{"compound": "Ti4B4CN", "space_group": "R-3m", "method": "phonons alone in r²SCAN, at 300 K", "r2SCAN electron mean free path at 300 K [nm]": 9.2}
{"compound": "Na2PrIO6", "space_group": "P21/c", "method": "r2SCAN", "crystal density [g/cm^3]": 5.09, "energy relative to the most stable decomposition products [meV atom⁻¹]": 3}